First-principles data

Formula, Symmetry, System, Method, Remark, Formation energy [eV/atom]
orthorhombic NbWRu2Rh2, Imm2, -, DFT (r2SCAN), -, 0.12
monoclinic Ag2CdSnSTe3, Cm, Cm atomic arrangement with 50% mixed pairs, MS-B86bl, doubtful: it includes the strain energy of another functional's geometry, -0.21
orthorhombic Fe3Zn, Immm, -, DFT (LDA), doubtful: it includes the strain energy of another functional's geometry, 0.07
ZrTaSTe3, P3m1, -, rVV10, -, -0.69
cubic NbPt, Pm-3m, -, hybrid DFT (HSE06), doubtful: it includes the strain energy of another functional's geometry, -0.32
Au2Ni2SnBi, Cmcm, -, DFT-PBEsol, -, -0.06
Pb3SnHgSe5, R3m, -, OFR2, -, -0.48
monoclinic Ti3V2N4, C2/m, -, DFT-PBEsol, -, -1.63
Sr2N, R-3m, -, optB88-vdW, doubtful: it includes the strain energy of another functional's geometry, -0.74
rhombohedral Ba2SBr2, R-3m, -, DFT (LDA), doubtful: it includes the strain energy of another functional's geometry, -2.31
rhombohedral MgY2SiSe6, R-3, -, DFT (r2SCAN), -, -1.35
rhombohedral In5Ga2N7, R3m, -, SG4, -, -0.04
trigonal CsLiHgF6, P-31m, -, vdW-DF3-opt2, doubtful: it includes the strain energy of another functional's geometry, -1.79
monoclinic WPt2S4Te2, C2/m, -, DFT (r2SCAN), -, -0.24
tetragonal Mn5Fe2Pt3, P4/mmm, -, DFT-PBEsol, -, -0.06
NaPb2GaO4, I-42m, -, hybrid DFT (HSE06), -, -1.33
tetragonal Pb4ZnSe2Te3, I4mm, -, DFT (r2SCAN), -, -0.46
orthorhombic Hf3TiPt6, Amm2, -, DFT (r2SCAN), -, -1.15
rhombohedral iron(III) iodide, R-3, -, hybrid DFT (HSE06), doubtful: it includes the strain energy of another functional's geometry, -0.51
cubic LaCu7O12, Im-3, -, AM05, doubtful: it includes the strain energy of another functional's geometry, -0.93
orthorhombic Zn2MnPN4, Amm2, -, WC, doubtful: it includes the strain energy of another functional's geometry, -0.62
orthorhombic YCuHf2N4, Cmcm, -, WC, -, -1.70
monoclinic CuGeSiP3, Cm, Cm atomic arrangement with 57% mixed pairs, hybrid DFT (HSE06), doubtful: it includes the strain energy of another functional's geometry, -0.13
rhombohedral Sc2CF2, R-3m, -, SevenNet-l3i5+D3(BJ) (machine-learned potential), -, -2.46